1. ordered Cd0.5Hg0.5Te (No. 26), (110) surface plane, 8.0 Å film: HSE ionization energy 5.57 eV
2. B2NP (No. 160), (11-20) surface plane, 7.2 Å film: GGA-PBE ionization energy 5.03 eV
3. Ti3NbCN3 (No. 160), Bi_Ti center (site 1 of 3), 1 in 12: GGA-PBEsol substitution energy 8.86 eV
4. InGa2PAs2 (No. 156), Si_Ga center (next to 1 As and 3 P), 12.5% Si: GGA-PBE lattice constant a 4.119 Å, lattice constant c 10.08 Å, mean distance from the doped site to its 4 nearest neighbours 2.392 Å, change in volume per atom 0.127 %
5. Mg3Zn4S3Se4 (No. 44): WC calculated widest gap near the Fermi level 1.761 eV, calculated gap between filled and empty levels 1.761 eV
6. Zr3Si3N8 (No. 146), neutral Va_N center (next to 3 Si), 28-atom cell: GGA-PBE net spin moment of the cell 1 μB, largest spin moment on one atom 0.079 μB
7. NbMoN2 (P-6m2): r²SCAN (remark: without LO-TO splitting) highest zone-center phonon 596 cm⁻¹
8. rock-salt indium(III) arsenide, (001) surface plane, 17.3 Å film: GGA-PBE density of states within about 0.2 eV of the Fermi level 0.612 states/eV per atom
9. antimony tribromide (No. 148), 2D sheet, 3 layers: PBE+D3(BJ) cleavage energy 0.19 J/m²
10. BeZnSTe (No. 160): LDA calculated band gap 0.81 eV
11. ordered In0.5Ga0.5S0.5Se0.5 (No. 8): PET-MAD-S 1.6+D3(BJ) (machine-learned potential) lowest optical phonon at the zone centre (negative if imaginary) 46.81 cm⁻¹
12. WSeTe (No. 186), 2D sheet, 1 layer: HSE06@PBE calculated smallest direct gap 1.717 eV